{"compound": "Al(C2H5)3Cl adsorbed on Al-terminated NiAl(100)", "method": "RPBE//rev-vdW-DF2", "remark": "the same calculation in rev-vdW-DF2 missed its lab check", "reaction energy to form it from solid aluminum and gaseous CH₄, HCl and H₂ [eV]": 3.02}
{"compound": "adsorbed CH₂CHC on the Al/Cu-terminated (001) facet of the η2 phase of CuAl (lattice parameters a > c > b)", "method": "r2SCAN+rVV10//rev-vdW-DF2", "remark": "the same calculation in rev-vdW-DF2 missed its lab check", "formation energy w.r.t. CH₄(g) + H₂(g) [eV]": 4.20}
{"compound": "OH adsorbed on Mo(321) already carrying 5.4 I adatoms per square nanometre", "system": "1.11 nm² cell", "method": "RPBE//rev-vdW-DF2", "remark": "the same calculation in rev-vdW-DF2 missed its lab check on clean surfaces", "formation energy w.r.t. H₂O(g) + H₂(g) [eV]": -0.58, "shift in adsorption energy vs. the clean surface (positive if weaker) [eV]": 0.87}
{"compound": "interstitial O in amorphous Ga2O3", "system": "at a site where it rests at charge 0 as a peroxide ion, with O bonded to Ga at 1.93 Å, Ga at 1.95 Å, and O bonded to Ga at 1.93 Å, Fermi level at the conduction band minimum, against ½O2", "method": "HISS", "remark": "a learned potential made the glass; not checked against measurements, and a related check on crystals missed; one site in one model; includes a lasting rearrangement of the glass", "ΔEf (charge -2) [eV]": -3.14}
{"compound": "BH₂ adsorbed on Ir(211) already carrying 3.7 B adatoms per square nanometre", "system": "1.09 nm² cell", "method": "rev-vdW-DF2", "remark": "this method missed its lab check on clean surfaces; an adsorbed state may be short-lived", "formation energy w.r.t. BH₃(g) + H₂(g) [eV]": -2.13, "shift in adsorption energy vs. the clean surface (positive if weaker) [eV]": 0.32}
{"compound": "CHOH on Ru(10-15) with 1.2 dmpd nm⁻² preadsorbed", "system": "1.69 nm² cell, dmpd: 2,4-dimethylpentadienyl", "method": "RPBE//rev-vdW-DF2", "remark": "the same calculation in rev-vdW-DF2 missed its lab check on clean surfaces", "formation energy E_f with respect to gaseous CH₄, H₂O and H₂ [eV]": 1.50}
{"compound": "SiHI₂ adsorbate on the Co/Si-terminated CoSi(100) surface carrying 1.9 C2H5C5H4 per nm²", "system": "1.56 nm² cell", "method": "r2SCAN+rVV10//rev-vdW-DF2", "remark": "the same calculation in rev-vdW-DF2 missed its lab check on clean surfaces; the slab's lower magnetic state isn't used", "formation energy E_f with respect to gaseous HI, SiH₄ and H₂ [eV]": -3.59}
{"compound": "O_i near the a-SiO₂/a-InGaZnO₄ interface", "system": "1.2 Å into the amorphous InGaZnO4 from interface 1, bonded to 1 In + 1 O at charge +2, bonded to 2 Ga + 1 In at charge -2, Fermi level at the VBM of amorphous InGaZnO4, against O2 molecules", "method": "HISS", "remark": "one site in one model; not converged with the cell's size; not checked against measurements", "ΔEf, charge state -2 [eV]": 6.01}
{"compound": "O_i defect in amorphous In-Ga oxide, cation ratio In:Ga = 1:5", "system": "at a site where it rests at charge 0 as a peroxide ion, with O bonded to Ga at 2.00 Å, Ga at 2.09 Å, and O bonded to Ga at 1.87 Å, Ga at 1.99 Å, Fermi level at the conduction band minimum, against ½O2", "method": "DFT (r2SCAN)", "remark": "a learned potential made the glass; not checked against measurements, and a related check on crystals missed; a single hole may be bound too weakly; one site in one model", "ΔEf (charge -1) [eV]": 0.11}
{"compound": "Ge_i near the HfO₂/SiO₂/Si₀.₇₅Ge₀.₂₅(001) interface (Si₀.₇₅Ge₀.₂₅ strained to Si)", "system": "7.0 Å into the Si0.75Ge0.25 from interface 4, the lower (001) face of Si0.75Ge0.25 against SiO2, bonded to 2 Ge + 4 Si at charge +2, bonded to 3 Si at charge -2, Fermi level at the VBM of Si0.75Ge0.25, against Ge", "method": "DFT (r2SCAN)", "remark": "one site in one model; not checked against measurements", "ΔEf, charge state +2 [eV]": 3.63, "ΔEf, charge state +1 [eV]": 3.95, "ΔEf, charge state 0 [eV]": 3.92, "ΔEf, charge state -1 [eV]": 4.54}
{"compound": "CH adsorbed on the silicon-terminated (112) face of tetragonal WSi₂ already covered with 12.1 nitrogen atoms per square nanometer", "system": "1.24 nm² cell", "method": "rev-vdW-DF2", "remark": "this method missed its lab check on clean surfaces; the surface itself rearranges; the layer rearranges into a higher form than its reference, and a lower one may exist; the layer has a lower arrangement that the search missed; may include a further rebuilding of the surface", "formation energy w.r.t. CH₄(g) + H₂(g) [eV]": 0.99, "shift in adsorption energy vs. the clean surface (positive if weaker) [eV]": 0.22}
{"compound": "H_i near the a-Al₂O₃/a-SiO₂ interface", "system": "4.3 Å into the amorphous SiO2 from interface 2, bonded to 1 O at charge +1, bonded to 1 Si at charge -1, Fermi level at the VBM of amorphous Al2O3, against H2 molecules", "method": "HISS", "remark": "one site in one model; its rebonding leaves an atom further out short of a bond; the H stays a proton, with its electrons on the stack's own atoms; not checked against measurements", "ΔEf, charge state 0 [eV]": 2.09}
{"compound": "Mo(cyclo[CCHCHCHCHCH]) adsorbed on Si-terminated Mo3Si(110) precovered with 17.7 Si per nm²", "system": "1.35 nm² cell", "method": "optB88-vdW//rev-vdW-DF2", "remark": "the same calculation in rev-vdW-DF2 missed its lab check on clean surfaces; the surface itself rearranges; the layer rearranges into a lower form than its reference; the search may have missed a lower arrangement of the layer", "E_form (ref. Mo(s), CH₄(g), H₂(g)) [eV]": 5.63, "shift in adsorption energy vs. the clean surface (positive if weaker) [eV]": -0.23}
{"compound": "interstitial hydrogen close to the interface between Si₃N₄ and GaN(1-100)", "system": "3.4 Å into the amorphous Si3N4 from interface 2, bonded to 1 N at charge +1, bonded to 1 Si at charge -1, Fermi level at the VBM of GaN, against H2 molecules", "method": "DFT (r2SCAN)", "remark": "one site in one model; not checked against measurements", "ΔEf, charge state -1 [eV]": 3.50}
{"compound": "interstitial O near the interface of Si2N2O on Si(001)", "system": "4.4 Å into the amorphous Si2N2O from interface 1, bonded to 2 Si at charge 0, bonded to 3 Si at charge -2, Fermi level at the VBM of Si, against O2 molecules", "method": "hybrid DFT (HSE06)", "remark": "one site in one model; not converged with the cell's size; not checked against measurements", "ΔEf, charge state -2 [eV]": 1.24}
{"compound": "Si on Hf's site near the interface of monoclinic HfO2(001) on amorphous SiO2", "system": "0.4 Å into the monoclinic HfO2 from interface 2, at a site bonded to 7 O, Fermi level at the VBM of monoclinic HfO2, against Si and hcp Hf", "method": "DFT (r2SCAN)", "remark": "one site in one model; includes a wider rearrangement of the stack; not converged with the cell's size; not checked against measurements", "ΔEf, charge state -2 [eV]": 11.98}